orthorhombic NiK<sub>2</sub>Te<sub>2</sub> [#71] by r2SCAN+rVV10 -> energy separation between the two highest valence bands 0.10 eV
triclinic NaPO<sub>3</sub> [#2] by r²SCAN -> energy separation between the two highest valence bands 0.00 eV
hexagonal Al<sub>2</sub>CuAgO<sub>4</sub> [#187] by r²SCAN -> energy separation between the two highest valence bands 0.96 eV
orthorhombic AuFrPo [#51] by r2SCAN+rVV10 -> energy separation between the two highest valence bands 0.32 eV